Simulation summary

Calculations on PF3 in Cmc21, no. 36 with HSE06 hybrid DFT yield a computed band gap Eg of 6.89 eV.
With HSE06 hybrid DFT, we obtain for Rb3Mo2N5 in R-3c, no. 167 a computed band gap Eg of 2.18 eV.
Calculations on GeSiBr in P-3m1, no. 164 with HSE06 hybrid DFT yield a computed band gap Eg of 1.26 eV.
With r2SCAN meta-GGA, we obtain for ScNb5Cu3 in P4/nmm a computed band gap Eg of 0.00 eV.
With r2SCAN meta-GGA, we obtain for AuIrS2 in R-3m a computed band gap Eg of 1.30 eV.
With HSE06 hybrid DFT, we obtain for Tl2Cu2SiTe4 in Ibam, no. 72 a computed band gap Eg of 0.00 eV.
With HSE06 hybrid DFT, we obtain for MgAlAsSe in Pmn21, no. 31 a computed band gap Eg of 2.47 eV.
Calculations on CaAs2O6 in P-31m, no. 162 with HSE06 hybrid DFT yield a computed band gap Eg of 5.67 eV.
With r²SCAN+rVV10, we obtain for MgZn3N2I2 in Pbca, no. 61 a computed band gap Eg of 2.51 eV.
With HSE06 hybrid DFT, we obtain for BaAc3Co3NiC8 in P41, no. 76 a computed band gap Eg of 0.72 eV.
Calculations on TiNbRu2 in Fm-3m, no. 225 with DFT (PBEsol) yield a computed band gap Eg of 0.00 eV.
Calculations on Na2MgSiS4 in C2/c, no. 15 with r²SCAN+rVV10 yield a computed band gap Eg of 3.33 eV.